DFT-HSE06 gives the V<sub>Al</sub>-H<sub>i</sub> associate in corundum (Al<sub>2</sub>O<sub>3</sub>) (remark: another spin is within 0.1 eV) a spin magnetic moment in the 0 charge state of 2 μB.

DFT-HSE06 predicts that the C<sub>O</sub>-Mg<sub>Zr</sub> associate in monoclinic ZrO<sub>2</sub> (P2<sub>1</sub>/c, No. 14) (remark: the host may rearrange around C_O–Mg_Zr(+6); C_O–Mg_Zr(+6) may not be converged) has a spin magnetic moment in the +6 charge state of 0 μB.

DFT-HSE06 predicts that S on O's site next to interstitial Ga in β-Ga2O3 (C2/m) (remark: S_O–Ga_i(+3) may not be converged) has a spin magnetic moment in the +3 charge state of 0 μB.

DFT-HSE06 gives the Ge<sub>Si</sub>-C<sub>i</sub> associate in 4H-SiC (remark: another spin is within 0.1 eV) a spin magnetic moment in the 0 charge state of 2 μB.